Computed values

We ran LDA on ZrSe2 (zirconium(IV) selenide) in P-3m1 (remark: doubtful: it includes the strain energy of another functional's geometry) and found that its energy relative to the P42/nmc structure is -255.9 meV/atom.

When HfS2 (hafnium(IV) sulfide) in I4_1/amd is calculated with PBE, the energy relative to the P42/nmc structure is -162.6 meV/atom.

When cubic zirconium(IV) oxide is calculated with rigid-ion Morse (force field), the energy relative to the P42/nmc structure is 0.000 meV/atom.

We ran PBE+D3(BJ) on ZrS2 (zirconium disulphide) in I4_1/amd and found that its energy relative to the P42/nmc structure is -64.17 meV/atom.